Simulation summary

- AgZn2Ga in R3m, rhombohedral, (11-20) surface, t_film = 7.3 Å: DFT-PBEsol density of states within about 0.2 eV of the Fermi level 0.321 states/eV per atom
- Zr2NiCu in P21/m, monoclinic, (010) surface, t_film = 8.3 Å: mBEEF density of states within about 0.2 eV of the Fermi level 0.908 states/eV per atom
- SrCaPtAu in F-43m, cubic, (110) surface, t_film = 10.2 Å: DFT-PBEsol (remark: doubtful) density of states within about 0.2 eV of the Fermi level 0.469 states/eV per atom
- Ti6In2N in P-3m1, trigonal, (10-10) surface, t_film = 15.3 Å: r2SCAN+D3(BJ)-ATM density of states within about 0.2 eV of the Fermi level 1.218 states/eV per atom
- HfTi2C in Cmmm, orthorhombic, (100) surface, t_film = 4.6 Å: BLYP density of states within about 0.2 eV of the Fermi level 1.243 states/eV per atom
- VNi in P4/nmm, tetragonal, (100) surface, t_film = 8.8 Å: r2SCAN+rVV10 density of states within about 0.2 eV of the Fermi level 1.210 states/eV per atom
- MoPd4 in R-3m: r2SCAN+D3(BJ)-ATM density of states within about 0.2 eV of the Fermi level 1.131 states/eV per atom
- Ti3VO8 in Immm, (001) surface, 9.7 Å film: hybrid DFT (HSE06) density of states within about 0.2 eV of the Fermi level 0.109 states/eV per atom, spin polarisation near the Fermi level 100 %, largest spin moment on one atom 1.569 μB